Simulation summary

HgZn2CdSSe3 [Cm], -0.75% biaxial strain in the (001) plane
functional: Stillinger-Weber (force field)
lowest optical-branch frequency at the BZ center (negative for an imaginary mode): 60.26 cm^-1

BaFe2C2 [I4/mmm], +3% biaxial strain in the (001) plane
functional: r²SCAN
lowest optical-branch frequency at the BZ center (negative for an imaginary mode): 85.36 cm^-1

Ge$_3$Ga$_3$Sb$_3$SeS$_2$ [P31m, no. 157], uniaxial [11$\bar{2}$0] strain of +2%
functional: r²SCAN+D3(BJ)
lowest optical-branch frequency at the BZ center (negative for an imaginary mode): 55.70 cm^-1

NaPdO$_6$Br [P312, no. 149]
functional: SevenNet-0+D3(BJ) (machine-learned potential)
lowest optical-branch frequency at the BZ center (negative for an imaginary mode): 134.8 cm^-1

ordered Sn$_{0.25}$Si$_{0.25}$Ge$_{0.5}$ [Pm, no. 6]
functional: r²SCAN
lowest optical-branch frequency at the BZ center (negative for an imaginary mode): 49.86 cm^-1

BaO$_4$ [P2/m, no. 10]
functional: DFT-LDA
lowest optical-branch frequency at the BZ center (negative for an imaginary mode): -48.02 cm^-1

ZnSbAs [P3m1, no. 156], lattice parameters set to HgSbAs values
functional: rev-vdW-DF2
lowest optical-branch frequency at the BZ center (negative for an imaginary mode): 63.96 cm^-1

MgYNS [P4/mmm, no. 123]
functional: PET-OMat-S+D3(BJ) (machine-learned potential)
lowest optical-branch frequency at the BZ center (negative for an imaginary mode): -241.4 cm^-1

Ba$_2$ScBiO$_6$ [R$\bar{3}$, no. 148], under biaxial strain of +1% in the (0001) plane
functional: r²SCAN
lowest optical-branch frequency at the BZ center (negative for an imaginary mode): 41.44 cm^-1

CaNiAgSi2 [I-4m2]
functional: HSE12s
lowest optical-branch frequency at the BZ center (negative for an imaginary mode): 107.6 cm^-1

Sr2PtAu3 [R-3m]
functional: GGA-PBEsol
lowest optical-branch frequency at the BZ center (negative for an imaginary mode): 65.33 cm^-1

In$_2$S [Cmcm, no. 63], under biaxial strain of -1.5% in the (001) plane
functional: r²SCAN
lowest optical-branch frequency at the BZ center (negative for an imaginary mode): -46.31 cm^-1

Ra2ZrSnO6 [Fm-3m]
functional: PET-MAD-S 1.6 (machine-learned potential)
lowest optical-branch frequency at the BZ center (negative for an imaginary mode): 106.3 cm^-1

Be4ZnSe5 [R3m]
functional: r²SCAN
lowest optical-branch frequency at the BZ center (negative for an imaginary mode): 52.57 cm^-1
isotropic average of the lattice thermal conductivity tensor at room temperature: 29.09 W m-1 K-1
phonon thermal conductivity perpendicular to the c-axis at room temperature: 35.94 W m-1 K-1
average κ$_L$ at room temperature (isotopically pure): 36.34 W m-1 K-1

Ti$_3$VC$_2$Sb$_2$ [P3m1, no. 156]
functional: PET-OMAD-S (machine-learned potential)
lowest optical-branch frequency at the BZ center (negative for an imaginary mode): 83.78 cm^-1

Li2HfN2 [P-3m1]
functional: GGA-PBEsol
lowest optical-branch frequency at the BZ center (negative for an imaginary mode): 207.1 cm^-1
isotropic average of the lattice thermal conductivity tensor at room temperature: 14.68 W m-1 K-1
phonon thermal conductivity perpendicular to the c-axis at room temperature: 18.63 W m-1 K-1
c-axis lattice thermal conductivity at room temperature: 6.788 W m-1 K-1
average κ$_L$ at room temperature (isotopically pure): 14.91 W m-1 K-1

Ti$_2$GaO [R3m, no. 160]
functional: MACE-MPA-0 (machine-learned potential)
lowest optical-branch frequency at the BZ center (negative for an imaginary mode): 104.9 cm^-1

A15 Nb$_3$Ir, under biaxial strain of +1% in the (001) plane
functional: GGA-PBEsol
lowest optical-branch frequency at the BZ center (negative for an imaginary mode): 106.3 cm^-1

Ba$_2$MgTe$_2$F$_2$ [P$\bar{4}$m2, no. 115]
functional: SevenNet-0 (machine-learned potential)
lowest optical-branch frequency at the BZ center (negative for an imaginary mode): 52.13 cm^-1

Y4O [Pm-3m]
functional: MACE-MPA-0 (machine-learned potential)
lowest optical-branch frequency at the BZ center (negative for an imaginary mode): 118.1 cm^-1

Ti$_3$TaC [Pm$\bar{3}$m, no. 221]
functional: LDA+U
lowest optical-branch frequency at the BZ center (negative for an imaginary mode): 172.3 cm^-1

Ag$_2$CuIn [P4/mmm, no. 123]
functional: GGA-PBEsol
lowest optical-branch frequency at the BZ center (negative for an imaginary mode): 80.36 cm^-1

GaAsS4 [I-4], at 3 GPa
functional: GGA-PBEsol
lowest optical-branch frequency at the BZ center (negative for an imaginary mode): 88.00 cm^-1
mean clamped-ion dielectric constant: 7.875
long-wavelength refractive index n$_∞$ averaged over polarisation directions: 2.806
birefringence Δn (n$_e$ − n$_o$): 0.147

InSbS$_3$ [Cmc2$_1$, no. 36], uniaxial [010] strain of -1.2%
functional: r²SCAN+D3(BJ)
lowest optical-branch frequency at the BZ center (negative for an imaginary mode): 30.60 cm^-1